DFT results

Within r2SCAN+D3(BJ), a neutral Pt-on-Mg antisite defect (PtMg) in Pt₃MgO₈ [#166] (48-atom supercell, elemental reference states) (remark: doubtful) is found to have a defect formation energy of 3.44 eV.
Within DFT (r2SCAN), a neutral W vacancy (next to 8 W) in NbW4Mo [P3m1] (36-atom cell, from the pure elements) is found to have a defect formation energy of 4.52 eV.
A neutral O monovacancy (VO) (next to 3 Fe and 1 Zr) in ZrFe₂O₅ [#63] (48-atom supercell, elemental reference states) was studied in r2SCAN+rVV10 (remark: doubtful: it includes the strain energy of another functional's geometry), where its defect formation energy equals 4.20 eV.
A neutral Ga vacancy in MnAu2Ga [Fm-3m] (32-atom cell, from the pure elements) was studied in MACE-MPA-0 (machine-learned potential), where its defect formation energy equals 0.76 eV.
Within optB88-vdW, a neutral Ge monovacancy (VGe) in Hf₂GeSb [#194] (32-atom supercell, elemental reference states) (remark: doubtful: it includes the strain energy of another functional's geometry) is found to have a defect formation energy of 3.33 eV.
Neutral interstitial O (Oᵢ) in ZnCd₃S₄ [#38] (32-atom supercell, elemental reference states) was studied in r2SCAN+D3(BJ), where its defect formation energy equals -0.21 eV.
Within r2SCAN+SOC, a neutral Al monovacancy (VAl) in Al₃PtCa₂ [#194] (36-atom supercell, elemental reference states) (remark: doubtful: it includes the strain energy of another functional's geometry) is found to have a defect formation energy of 1.75 eV.
Within DFT (r2SCAN), a neutral Ge monovacancy (VGe) (next to 4 Ge) in Sn₃Ge₅ [#115] (supercell size: 32 atoms, chemical potential limit: Sn-rich) is found to have a defect formation energy of 2.64 eV.
A neutral As monovacancy (VAs) (site 1 of 2) in K₂As₃ [#69] (supercell size: 30 atoms, chemical potential limit: K-rich) was studied in DFT (r2SCAN), where its defect formation energy equals 0.28 eV.
A neutral C interstitial in La3N2S [P-3m1] (24-atom cell, from the pure elements) was studied in SevenNet-0 (machine-learned potential), where its defect formation energy equals 0.98 eV.
A neutral S vacancy (site 5 of 7) in MgZn7S7Te [P1] (32-atom cell, from the pure elements) was studied in r2SCAN+SOC (remark: doubtful: it includes the strain energy of another functional's geometry), where its defect formation energy equals 3.79 eV.
A neutral Sn monovacancy (VSn) (site 4 of 7) in SnGe [#160] (supercell size: 42 atoms, chemical potential limit: Sn-rich) was studied in PBEsol+D3(BJ) (remark: doubtful: it includes the strain energy of another functional's geometry), where its defect formation energy equals 1.15 eV.